Calculations on the gas-phase dissociative electron attachment e⁻ + Me2C=CH2 → CH3CCH2 + CH3⁻ (parent molecule: isobutene) with r2SCAN-D4//ωB97X-D3(BJ) (remark: not checked against measurements) yield a thermochemical threshold energy at 0 K of 3.95 eV.
Calculations on the gas-phase dissociative ionization e⁻ + TiCl(NH2)2 → Ti(NH2)2⁺ + Cl + 2 e⁻ with ωB97M-V//ωB97X-D3(BJ) (remark: not checked against measurements) yield a thermochemical threshold energy at 0 K of 11.35 eV.
Calculations on the gas-phase dissociative ionization e⁻ + Ru(PF3)3 → Ru(PF3)2⁺ + PF3 + 2 e⁻ with PBE0-D3(BJ)//ωB97X-D3(BJ) (remark: not checked against measurements; a ground state's spin is unsure) yield a thermochemical threshold energy at 0 K of 8.87 eV.
With B2GP-PLYP-D3(BJ)//ωB97X-D3(BJ), we obtain for the gas-phase ion-pair formation e⁻ + ScCl3(NHMe2) → ScCl3⁻ + HNMe2⁺ + e⁻ (remark: not checked against measurements) a thermochemical threshold energy at 0 K of 8.29 eV.
With ωB97M-V//ωB97X-D3(BJ), we obtain for the gas-phase dissociative electron attachment e⁻ + PCl2(OSiMe3) → PCl2⁻ + OSiMe3 (remark: not checked against measurements) a thermochemical threshold energy at 0 K of 2.84 eV.
Calculations on dissociative electron attachment to gas-phase GaCl(OH)2 producing GaCl(OH)⁻ and OH with CCSD(T)//ωB97X-D3(BJ) (remark: not checked against measurements) yield a thermochemical threshold energy at 0 K of 1.69 eV.
With ωB97M-V//ωB97X-D3(BJ), we obtain for the gas-phase dissociative ionization e⁻ + Rh(Me-amd)(C2H4)2 → Rh(Me-amd)(C2H4)⁺ + C2H4 + 2 e⁻ (Me-amd: N,N'-dimethylacetamidinato) (remark: not checked against measurements) a thermochemical threshold energy at 0 K of 7.95 eV.
Calculations on the gas-phase ion-pair formation e⁻ + HfCp2(OH)2 → HfCp(OH)2⁺ + Cp⁻ + e⁻ with ωB97M-V//ωB97X-D3(BJ) (remark: not checked against measurements) yield a thermochemical threshold energy at 0 K of 7.76 eV.